[transition-state theory on PBEsol with r2SCAN+rVV10's prefactor] Mo_1 on Cu(100) (remark: the same calculation in r2SCAN+rVV10 missed its lab check on barriers; the prefactor is assumed, and may be tenfold off): rate per path of exchange with a surface atom (25 °C) = 0.41 s⁻¹, rate per path of exchange with a surface atom (100 °C) = 150 s⁻¹, rate per path of exchange with a surface atom (250 °C) = 130000 s⁻¹, rate per path of exchange with a surface atom (400 °C) = 5.6e+06 s⁻¹